I3PZn3 in #6; r²SCAN+rVV10 shifted to the HSE06 gap; refractive index at 589 nm for light polarized along b 2.46; n (λ = 589 nm, E at 42° to a) 2.47; refractive index at 589 nm at 42° to the c axis 2.49
As2Ge3P in #12; r²SCAN+rVV10 shifted to the HSE06 gap; index of refraction for 589 nm light polarized perpendicular to the bc-plane 4.07; refractive index at 589 nm for light polarized along b 4.19; refractive index nc at 589 nm 4.49
Ag2ZrF6 in C2/c; r²SCAN shifted to the HSE06 gap; refractive index at 589 nm at 25° to the c axis 1.68; refractive index at 589 nm for light polarized along b 1.69; n (λ = 589 nm, E at 29° to a) 1.72
In(SeH)Se in Pc; r²SCAN+rVV10 shifted to the HSE06 gap; refractive index at 589 nm at 8° to the c axis 2.51; refractive index at 589 nm for light polarized along b 2.52; n (λ = 589 nm, E nearly ⊥ bc) 2.67
C10H10Br2Cl4CoN2 in #2; r²SCAN+rVV10 shifted to the HSE06 gap; refractive index at 589 nm at 24° to the c axis 1.71; principal refractive index at 589 nm (24° from b) 1.74; n (λ = 589 nm, E at 18° to a) 1.85
Co3Mn2Cr3O16 in Cm; r²SCAN+U shifted to the HSE06 gap; refractive index at 589 nm at 25° to the c axis 3.02; refractive index at 589 nm for light polarized along b 3.23; n (λ = 589 nm, E at 25° to a) 3.34
Zn2IrBr8 in C2/m; r²SCAN+rVV10 shifted to the HSE06 gap; n (λ = 589 nm, E at 22° to a) 0.98; refractive index at 589 nm for light polarized along b 1.65; refractive index at 589 nm at 21° to the c axis 2.11
SrYBO4 in P21/m; r²SCAN shifted to the HSE06 gap; refractive index at 589 nm for light polarized along b 1.82; n (λ = 589 nm, E at 47° to a) 1.84; refractive index at 589 nm at 29° to the c axis 1.86
La2MgMoO6 in #2; r²SCAN+U shifted to the HSE06 gap; refractive index at 589 nm at 30° to the c axis 2.22; n (λ = 589 nm, E at 22° to a) 2.29; principal refractive index at 589 nm (26° from b) 2.33
C24H22Br6N4O2Pt in P-1; r²SCAN+rVV10 shifted to the HSE06 gap; n (λ = 589 nm, E at 35° to a) 1.84; principal refractive index at 589 nm (25° from b) 2.16; refractive index at 589 nm at 17° to the c axis 2.33
AcI4Tl in #12; r²SCAN+rVV10 shifted to the HSE06 gap; index of refraction for 589 nm light polarized perpendicular to the bc-plane 2.10; refractive index at 589 nm for light polarized along b 2.16; refractive index nc at 589 nm 2.21
CsFeO5Rb5Zn in #8; r²SCAN+U shifted to the HSE06 gap; refractive index at 589 nm at 21° to the c axis 1.85; refractive index at 589 nm for light polarized along b 1.87; n (λ = 589 nm, E at 24° to a) 1.90
Br4PbSn in #12; r²SCAN+rVV10 shifted to the HSE06 gap; index of refraction for 589 nm light polarized perpendicular to the bc-plane 2.33; refractive index nc at 589 nm 2.42; refractive index at 589 nm for light polarized along b 2.42
O7Pb2Te2 in #8; r²SCAN shifted to the HSE06 gap; principal refractive index at 589 nm (axis nearly normal to the ab plane) 2.15; refractive index at 589 nm for light polarized along b 2.16; n (λ = 589 nm, E at 7° to a) 2.23
TlYFeCl6 in C2; r²SCAN+U+rVV10 shifted to the HSE06 gap; n (λ = 589 nm, E at 41° to a) 1.84; refractive index at 589 nm for light polarized along b 1.85; refractive index at 589 nm at 41° to the c axis 1.86
Rb3Bi2ScSe6 in C2/m; r²SCAN shifted to the HSE06 gap + SOC; refractive index n for 589 nm light polarised normal to (001) 3.20; refractive index at 589 nm for light polarized along a 4.73; refractive index at 589 nm for light polarized along b 4.75
MnO7P2V in #5; r²SCAN+U shifted to the HSE06 gap; refractive index at 589 nm at 22° to the c axis 1.72; n (λ = 589 nm, E at 34° to a) 1.74; refractive index at 589 nm for light polarized along b 1.76
Ca2CrMgN4 in #31; r²SCAN shifted to the HSE06 gap; refractive index at 589 nm for light polarized along a 2.69; refractive index at 589 nm for light polarized along b 2.60; refractive index nc at 589 nm 2.56
BaO6RuTi in #149; r²SCAN shifted to the HSE06 gap; ordinary index no at 589 nm (E ⊥ c) 1.00; refractive index nc at 589 nm 2.45
Mg2RaS3 in #71; r²SCAN shifted to the HSE06 gap; refractive index at 589 nm for light polarized along a 2.21; refractive index at 589 nm for light polarized along b 2.24; refractive index nc at 589 nm 2.22
LiBaMnO3 in Cmcm; r²SCAN+U shifted to the HSE06 gap; refractive index at 589 nm for light polarized along a 2.04; refractive index at 589 nm for light polarized along b 1.92; refractive index nc at 589 nm 2.12
Cs2InSn2Br7 in I4/mmm; r²SCAN+rVV10 shifted to the HSE06 gap; ordinary index no at 589 nm (E ⊥ c) 2.67; refractive index nc at 589 nm 2.37
Co2S3V in #11; r²SCAN+rVV10 shifted to the HSE06 gap; refractive index at 589 nm at 24° to the c axis 3.81; n (λ = 589 nm, E at 15° to a) 3.56; refractive index at 589 nm for light polarized along b 3.82
ordered La2Se0.5S2.5 in #71; r²SCAN+rVV10 shifted to the HSE06 gap; refractive index at 589 nm for light polarized along a 2.63; refractive index at 589 nm for light polarized along b 2.68; refractive index nc at 589 nm 2.60